Al₄Ga₂ZnLa (space group P4/mmm)
functional: r²SCAN
basal-plane ρ_e-ph at 300 K: 15.12 μΩ·cm
e-ph resistivity at 300 K (I ∥ c): 39.94 μΩ·cm
electron-phonon coupling parameter: 0.348
electron mean free path λ (300 K): 10.85 nm

SnRuLa (space group P4/nmm)
functional: r²SCAN
basal-plane ρ_e-ph at 300 K: 116.5 μΩ·cm
e-ph resistivity at 300 K (I ∥ c): 101.1 μΩ·cm
electron-phonon coupling parameter: 0.871
electron mean free path λ (300 K): 1.931 nm

YCaSe₂ (space group R-3m)
functional: r²SCAN
basal-plane ρ_e-ph at 300 K: 25.44 μΩ·cm
e-ph resistivity at 300 K (I ∥ c): 36.40 μΩ·cm
electron-phonon coupling parameter: 0.362
electron mean free path λ (300 K): 6.681 nm

Zr6AuP2 (space group P-62m)
functional: r²SCAN
basal-plane ρ_e-ph at 300 K: 113.8 μΩ·cm
e-ph resistivity at 300 K (I ∥ c): 35.28 μΩ·cm
electron-phonon coupling parameter: 0.499
electron mean free path λ (300 K): 3.136 nm